Computed values

[DFT-r2SCAN] SrCa3Zn8 (space group R3m): formation energy from the elements = -0.24 eV/atom
[DFT-r2SCAN] Co5Sn7 (space group I4mm): formation energy from the elements = 0.08 eV/atom
[r²SCAN+rVV10] SrSmCuSe3 (space group Cmcm): formation energy from the elements = -1.80 eV/atom
[DFT-r2SCAN] Au (space group R-3m): formation energy from the elements = 0.00 eV/atom
[r²SCAN+rVV10] C14H40Si6 (space group P-1): formation energy from the elements = -0.21 eV/atom
[DFT-r2SCAN] RbBrO4 (space group Pnma): formation energy from the elements = -0.43 eV/atom
[r²SCAN+rVV10] Na3Ca2NpSe6 (space group C2/m): formation energy from the elements = -1.69 eV/atom
[DFT-r2SCAN] Na2SrBiF8 (space group Pmmm): formation energy from the elements = -2.96 eV/atom
[r²SCAN+rVV10] PdSe2S4Cl2 (space group P-1): formation energy from the elements = -0.24 eV/atom
[r²SCAN+rVV10] Sb3Br2F16 (space group C2/c): formation energy from the elements = -2.17 eV/atom
[r²SCAN+U] PbZnNiO4 (space group Imma): formation energy from the elements = -1.30 eV/atom
[DFT-r2SCAN] La4Sn2P (space group C2/m): formation energy from the elements = -1.08 eV/atom